[DFT-PBE] SiO2 in P6222, -3% biaxial strain in the (11-20) plane: out-of-plane strain ε_⊥ for the (11-20) orientation = 3.162 %
[DFT-PBEsol] CoPdOS in R3m, ε_biax = -2% in the (11-20) plane: out-of-plane strain ε_⊥ for the (11-20) orientation = 2.233 %
[DFT (r2SCAN)] MgZn2Te3 in P3m1, +1.6% biaxial strain in the (11-20) plane: out-of-plane strain ε_⊥ for the (11-20) orientation = -1.197 %
[DFT-PBE] Mo2WZrN4 in P-3m1, ε_biax = -1% in the (11-20) plane: out-of-plane strain ε_⊥ for the (11-20) orientation = 0.761 %
[DFT-PBEsol] Al3CuCo in P3m1, ε_biax = +2% in the (11-20) plane: out-of-plane strain ε_⊥ for the (11-20) orientation = -1.203 %
[DFT-PBE] GaInO3 in R3c, ε_biax = -1.5% in the (11-20) plane: out-of-plane strain ε_⊥ for the (11-20) orientation = 1.178 %
[DFT-PBE] GaScN2 in P3m1, ε_biax = +1% in the (11-20) plane: out-of-plane strain ε_⊥ for the (11-20) orientation = -0.829 %
[DFT-PBEsol] MoNb2ZrN4 in P-3m1, ε_biax = +2% in the (11-20) plane: out-of-plane strain ε_⊥ for the (11-20) orientation = -1.393 %
[DFT-PBEsol] Al2Ga2SbAs3 in R3m, ε_biax = +4.5% in the (11-20) plane: out-of-plane strain ε_⊥ for the (11-20) orientation = -2.204 %
[DFT-PBE] NaO in P-62m, -1.6% biaxial strain in the (11-20) plane: out-of-plane strain ε_⊥ for the (11-20) orientation = 0.889 %
[DFT (r2SCAN)] SnGe3 in P3m1, ε_biax = +0.5% in the (11-20) plane: out-of-plane strain ε_⊥ for the (11-20) orientation = -0.238 %
[DFT-PBEsol] Cd2SSe in P3m1, ε_biax = +0.75% in the (11-20) plane: out-of-plane strain ε_⊥ for the (11-20) orientation = -0.830 %
[DFT-PBEsol] Cu2Pt3Co in P3m1, ε_biax = -3% in the (11-20) plane: out-of-plane strain ε_⊥ for the (11-20) orientation = 2.973 %
[DFT (r2SCAN)] Al6Zr3Hf3C10 in P3m1, ε_biax = +3% in the (11-20) plane: out-of-plane strain ε_⊥ for the (11-20) orientation = -1.261 %
[DFT-PBEsol] Sn2CuCo in P-3m1, ε_biax = -0.8% in the (11-20) plane (remark: doubtful): out-of-plane strain ε_⊥ for the (11-20) orientation = 0.929 %
[DFT-PBE] ZnCd2MgO4 in P3m1, ε_biax = -0.5% in the (11-20) plane: out-of-plane strain ε_⊥ for the (11-20) orientation = 0.601 %